DFT results

Q: What does revPBE give for Br3 Cs1 Ti1 (No. 194) (+3% [1-100] uniaxial strain, lateral dimensions fixed)?
A: The density of states within about 0.2 eV of the Fermi energy is 0.785 states/eV per atom, the DOS spin polarization near E_F is 80.01 % and the largest single-site spin moment (m_max) is 1.408 μB.

Task: estimate the CHGNet 0.3.0 (machine-learned potential) result for Nb1 O8 Ti2 V1 (No. 12) (pressurized to 6 GPa).
Answer: atomic volume 11 Å³/atom

Task: estimate the GGA-PBE result for N1 Na1 O3 (No. 155) (strained +6.75% in shear between [1-100] and [0001]).
Answer: strain energy per atom 1.524 meV per atom and shear component of the stress tensor 0.524 GPa

Q: What does GGA-PBEsol give for Ni3 Ta1 (No. 139) (at the lattice parameters of TaPd3)?
A: The magnetic moment is 0.0 μ_B/atom.

Task: estimate the LDA result for Sn6C5Ge (P3m1).
Answer: atomic volume 17 Å³/atom

Task: estimate the GGA-PBEsol result for ordered Sc0.25In0.25Al0.5N (No. 111).
Answer: stiffness matrix element C33 241.0 GPa, stiffness matrix element C44 91.17 GPa, ν_VRH 0.319, polycrystalline longitudinal sound velocity 7.620 km/s, speed of sound (shear waves, polycrystal) 3.926 km/s and Debye temperature from elastic constants 564.0 K

Q: What does SCAN give for Ge1 Hf1 O4 (No. 166)?
A: The electron effective mass m* is 0.68 m₀.

Task: estimate the CHGNet 0.3.0 (machine-learned potential) result for Hf1 N6 Zr5 (No. 12) (ε_[010] = +1%, uniaxial).
Answer: strain energy per atom 0.504 meV per atom and tension-positive uniaxial stress 1.302 GPa